{"formula": "Na3PSe3S", "sg": "R3c", "xc": "DFT (r2SCAN)", "electron mass (in the ab plane) [m_e]": 0.59, "electron mass (along c) [m_e]": 0.66}
{"formula": "Y3Cu2Ag3", "sg": "P-62m, hexagonal", "xc": "DFT (r2SCAN)", "mean Bader basin volume (Y) [Å³]": 16.2, "mean Bader basin volume (Cu) [Å³]": 21.0, "mean Bader basin volume (Ag) [Å³]": 26.0}
{"formula": "BaYCuFeO5", "sg": "P4mm, tetragonal", "xc": "r2SCAN+U", "largest spin moment within a sphere [μB]": 3.71}
{"formula": "LiGaThCl6", "sg": "P-31c, trigonal", "xc": "r2SCAN+rVV10", "electrons per atom (filled shells, Cl 3p)": 5.4, "band centre from the valence band top (filled shells, Cl 3p) [eV]": -2.58}
{"formula": "Y4ZrSb5", "sg": "I4/mmm", "xc": "r2SCAN+rVV10", "resistivity times mean free path along worst axis [×10⁻¹⁶ Ω m²]": 56.7}
{"formula": "ordered Cs0.5Rb0.5Au2P", "sg": "I-4m2, tetragonal", "xc": "r2SCAN+rVV10", "electrons per atom (filled shells, P 3p)": 4.2, "band centre from the valence band top (filled shells, P 3p) [eV]": -3.08}
{"formula": "C6H18HgMnN4Sb2Se5", "sg": "P-1, triclinic", "xc": "r2SCAN+rVV10", "electrons per atom (filled shells, C 2p)": 2.8, "band centre from the valence band top (filled shells, C 2p) [eV]": -6.59, "electrons per atom (filled shells, Se 4p)": 4.7, "band centre from the valence band top (filled shells, Se 4p) [eV]": -2.09}
{"formula": "ScZrNi4In2", "sg": "P-6m2, hexagonal", "xc": "DFT (r2SCAN)", "mean interband ε2 from 800 to 2500 nm": 28}